First-principles data

1. BaIrIn4 (Pmma, no. 51), relaxed using the r2SCAN functional, b the shortest axis and a the longest: DFT (PBEsol) ballistic-limit conductance per cross-sectional area, current crossing the (001) plane 0.201 ×10¹⁵ S/m², ballistic-limit conductance per cross-sectional area, current crossing the (100) plane 0.249 ×10¹⁵ S/m², ballistic-limit conductance per cross-sectional area, current crossing the (010) plane 0.313 ×10¹⁵ S/m², ballistic-limit conductance per cross-sectional area, current crossing the (110) plane 0.310 ×10¹⁵ S/m², ballistic-limit conductance per cross-sectional area, current crossing the (101) plane 0.239 ×10¹⁵ S/m², ballistic-limit conductance per cross-sectional area, current crossing the (011) plane 0.300 ×10¹⁵ S/m²
2. amorphous InGaZnO4 generated with a cooling rate of 3 K/ps, Ga atom (bonded to 4 O; 3.85 Å from the defect) at an O vacancy holding one H (charge -1; as H on metal; the missing O was bonded to 2 In and 1 Ga; nearest metals Ga at 1.5 Å, In at 1.8 Å, In at 2.3 Å, Zn at 3.1 Å and Zn at 3.2 Å): HSE06 on r²SCAN geometries (remark: such values missed their lab check; a learned potential made the glass; it may ionize in a larger cell; metals trap two of the electrons, and in HSE06 such forms are almost never as stable as charge +1) ⁷¹Ga quadrupolar coupling constant C_Q 24.1 MHz